monoclinic ordered Hf0.5Zr0.5O2 (Pc), Mg-Ga pair (Mg_Hf–Ga_Hf), ordered mixed crystal by r²SCAN -> metastable trap level Et − Ev (2−/3−) 0.48 eV
orthorhombic KLiZnP2O7(110) (Pmc21), terminated by half a layer of K over 2 O by r²SCAN -> outward displacement of the outermost K atoms relative to the slab centre -0.30 angstrom
monoclinic Hg2P3Cl(11-1) (C2/c), terminated by Hg over Cl, from the bulk band edges by r²SCAN -> EA 4.43 eV
monoclinic AgP2(10-1) (P21/c), terminated by Ag over P, from the bulk band edges by r²SCAN -> ionization potential 4.70 eV
HfAs8O18 (C2/c), C on O's site, site 8f at 0.05 0.46 0.15 by r2SCAN with HSE06 band edges -> number of unpaired electrons (q = +4) 0.00, number of unpaired electrons (q = +2) 0.00, number of unpaired electrons (q = +1) 1, number of unpaired electrons (q = 0) 0.00, number of unpaired electrons (q = -2) 0.00
hexagonal Mg2InN(10-11) (P63/mmc), terminated by Mg over N and, on the other side, terminated by In over Mg and N by r²SCAN -> surface energy averaged over both terminations 0.87 J m-2, average of the principal surface stresses (mean of both faces, tension positive) 0.9 N/m
triclinic CaNbO4(100) (P-1), terminated by O over O and Ca, from the bulk band edges by r²SCAN -> ionization potential 7.04 eV
orthorhombic Ag2SnTe2S(110) (Cmc21), terminated by SnTeS over Ag by r2SCAN+rVV10 -> mean of the two principal surface stresses (tension positive) 0.1 N/m
tetragonal CdMoTeO6 (P-421m), N-for-O substitution (N_O), atomic position 4e: 0.28, 0.78, 0.79 by r2SCAN+rVV10 with HSE06 band edges (remark: further charges may be stable) -> ZPL energy for electron capture by the 0 charge state 2.88 eV, structural relaxation energy after a defect of charge 0 captures an electron 0.97 eV, mean energy of the phonons coupled to electron capture by a center of charge 0 57 meV, lower bound on the Huang–Rhys factor S for electron capture in charge state 0 16.9, classical energy barrier to non-radiative electron capture by the defect in charge state 0 0.94 eV, luminescence band maximum for radiative capture of an electron by the defect with charge 0 1.91 eV
majindeite (Mg2Mo3O8), Re-for-Mo substitution (Re_Mo) by r2SCAN with HSE06 band edges (remark: further charges may be stable) -> zero-phonon line (ZPL) for hole capture at q = 0 1.59 eV, Franck–Condon shift for hole capture at charge 0 0.49 eV, ⟨ħω⟩ (h⁺ capture, initial q = 0) 72 meV, lower bound on the electron–phonon coupling strength (Huang–Rhys S) for hole capture at defect charge 0 6.8, classical barrier for nonradiative hole capture in charge state 0 0.62 eV, emission maximum assuming radiative hole capture by a center of charge 0 1.10 eV
trigonal Mo2C (P-31m), dilute P impurity by r²SCAN (remark: it replaces C; with a chemical potential of -0.34 eV for the replaced atom) -> solution energy relative to the elemental solute 1.00 eV
rhombohedral Pt2Te3 (R-3m), dilute Mn impurity by r2SCAN+rVV10 (remark: it replaces Pt) -> dissolution energy at saturation 1.12 eV, misfit volume ΔV -0.1 Å³ per solute atom, magnetic moment m of the solute 3.6 μB
Sr6YAl(BO3)6 (R-3), Sr and Y on each other's sites, charge: 0 by r²SCAN -> energy cost of swapping two nearby atoms 0.89 eV
tetragonal B2SeS2(110) (I41md), terminated by BS over Se by r²SCAN -> outward displacement of the outermost B atoms relative to the slab centre -0.50 angstrom, outward displacement of the outermost S atoms relative to the slab centre 0.02 angstrom
CsCl-type LaCd(100), terminated by La over Cd by r²SCAN -> WF 2.90 eV
trigonal SrPdTeO6(11-22) (P312), terminated by O over 2 O, from the bulk band edges by r²SCAN -> EA 4.75 eV
PKU-5 (Al4B6O15), F on O's site, site 9b at 0.17 0.8 0.9 by HSE -> trap level Et − Ev (1+/1−) 4.93 eV, trap depth Ec − Et (1+/1−) 2.83 eV
rutile SnO2, Zn-Zn pair (Zn_Sn–Zn_Sn) by HSE (remark: Zn_Sn–Zn_Sn(-4) may not be converged) -> μ_spin(q = -4) 0 μB
BaCuSF (P4/nmm), S on F's site by r2SCAN with HSE06 band edges (remark: further charges may be stable) -> trap level Et − Ev (0/1−) 0.15 eV, trap depth Ec − Et (0/1−) 2.61 eV
trigonal ordered Cd0.25Zn0.75O (P3m1), neutral Zn monovacancy (V_Zn), 1b site (1/3, 2/3, 0.26), Zn-rich conditions by r²SCAN -> defect formation enthalpy ΔHf 5.54 eV
c-BAs, As antisite on the B site (As_B) by r2SCAN with HSE06 band edges (remark: further charges may be stable) -> number of unpaired electrons (q = +2) 0.00, number of unpaired electrons (q = +1) 1, number of unpaired electrons (q = 0) 0.00
rhombohedral Sr4PdO6(11-20) (R-3c), terminated by 2 Sr over 2 O, from the bulk band edges by HSE -> ionization potential 4.47 eV
YScSi2O7 (C2/m), randomly mixed alloy by HSE -> calculated bandgap 6.42 eV
triclinic ordered GeSe0.75S0.25 (P-1), S monovacancy (V_S), growth conditions most conducive to defect formation by r2SCAN+rVV10 with HSE06 band edges -> midgap formation energy 1.81 eV
orthorhombic CuP2Se (Pbca), Sb-for-Se substitution (Sb_Se) by HSE -> trap level Et − Ev (0/1−) 0.31 eV, trap depth Ec − Et (0/1−) 1.15 eV
monoclinic Ag2P2O7(110) (C2/m), terminated by 2 O over Ag, from the bulk band edges by r²SCAN -> EA 6.08 eV
trigonal ordered Mg0.2Zn0.8O (P3m1), N-for-O substitution (N_O), Wyckoff site 1b, x = 1/3, y = 2/3, z = 0.42 by r2SCAN with HSE06 band edges -> trap level Et − Ev (0/1−) 1.61 eV, trap depth Ec − Et (0/1−) 1.11 eV
corundum Al2O3, interstitial Ru diffusion, charge state +1, unpaired electrons: 1 by r²SCAN (remark: this method missed its lab check) -> migration barrier in the (0 0 1) plane 2.81 eV
Na2BeB2O5 (C2/c), Li on Be's site by r2SCAN with HSE06 band edges (remark: further charges may be stable) -> number of unpaired electrons (q = 0) 1, number of unpaired electrons (q = -1) 0.00
baddeleyite-type HfO2, Lu-La pair (Lu_Hf–La_Hf) by r²SCAN -> association energy ((La_Hf-Lu_Hf)[2−] from La_Hf[1−] + Lu_Hf[1−], energy released on pairing) -0.15 eV
tetragonal Mg2CdZnSe4 (I-42m), Mg antisite on the Zn site (Mg_Zn) by DD-RSH-CAM (remark: further charges may be stable) -> trap level Et − Ev (2+/0) 0.14 eV, trap depth Ec − Et (2+/0) 3.31 eV
orthorhombic Sc2Te3(001) (Fddd), terminated by ScTe2 over Sc2Te2, from the bulk band edges by HSE -> ionization potential 5.02 eV